{"compound": "Mo(110), with half a layer of O in threefold hollows (2×1)", "system": "surface Mo atom (bonded to O and 10 Mo, and to C of the adsorbate; 1.2 Å below the adsorbate-free surface's top heavy atom) beside intact adsorbed CO2, coverage 0.89 per nm²", "method": "RPBE ΔSCF on r²SCAN+rVV10 geometries", "Mo 3d5/2 binding energy (referenced to the Fermi level, calibrated to one measured line) [eV]": 227.86, "Mo 3d5/2 core-level shift with respect to the substrate line [eV]": -0.04}